Calculated properties

Q: What does GGA-PBEsol give for Mo on a lattice site in α-cobalt?
A: The local magnetic moment on the solute atom is -0.5 μB and the difference in total spin moment between the defective and perfect supercells, M(defect) − M(perfect) is -5.8 μB.